DFT results

r2SCAN+rVV10 predicts that amorphous Ge–Si–Sb–S (28 at.% Ge, 6 at.% Si, 29 at.% Sb and 37 at.% S) (remark: a learned potential made the glass) has a constant-volume specific heat (harmonic approximation, 500 K) of 0.348 kJ/(kg K) and a constant-volume specific heat (harmonic approximation, 600 K) of 0.352 kJ/(kg K).

r2SCAN predicts that amorphous InWAlHfO$_x$ (In:W:Al:Hf = 60:18:11:11) (remark: a learned potential made the glass) has a total dielectric constant (electronic + ionic) of 15.700.

r2SCAN+rVV10 gives amorphous hafnium niobium oxide (Nb/(Hf+Nb) = 0.16) (remark: a learned potential made the glass; this method failed its lab check; its conductivities tend to be low) an Allen-Feldman thermal conductivity at 600 K of 1.02 W m-1 K-1.

r2SCAN gives amorphous Fe–Cr–Si–B (59 at.% Fe, 25 at.% Cr, 5 at.% Si and 11 at.% B) (remark: a learned potential made the glass) a constant-volume specific heat (harmonic approximation, 500 K) of 0.489 kJ/(kg K) and a constant-volume specific heat (harmonic approximation, 600 K) of 0.495 kJ/(kg K).

r2SCAN+rVV10 predicts that amorphous Sb–Te–Se (40 at.% Sb, 26 at.% Te and 34 at.% Se) (remark: a learned potential made the glass) has a constant-volume specific heat (harmonic approximation, 100 K) of 0.186 kJ/(kg K), a constant-volume specific heat (harmonic approximation, 150 K) of 0.207 kJ/(kg K), a constant-volume specific heat (harmonic approximation, 200 K) of 0.216 kJ/(kg K), a constant-volume specific heat (harmonic approximation, 250 K) of 0.221 kJ/(kg K), a constant-volume specific heat (harmonic approximation, 300 K) of 0.223 kJ/(kg K) and a constant-volume specific heat (harmonic approximation, 400 K) of 0.226 kJ/(kg K).

r2SCAN gives amorphous La90Hf10 oxide (remark: a learned potential made the glass) a total dielectric constant (electronic + ionic) of 26.989.

r2SCAN+rVV10 gives amorphous Hf-Zr-Sr-O-N (cation ratio Hf:Zr:Sr = 37:33:30, N/(N+O) = 0.41) (remark: a learned potential made the glass) a material density of 6.536 g/cm3, a Young's modulus of 100.899 GPa, an average cation coordination number of 5.659, an average bond distance of 2.277 angstrom and a formation energy per atom of -2.715 eV/atom.

r2SCAN+rVV10 predicts that amorphous TaSiAlLaO$_x$ (Ta:Si:Al:La = 54:30:8:8) (remark: a learned potential made the glass) has a material density of 5.498 g/cm3, a Young's modulus of 79.052 GPa, an average cation coordination number of 5.095, an average bond distance of 1.927 angstrom and a formation energy per atom of -3.076 eV/atom.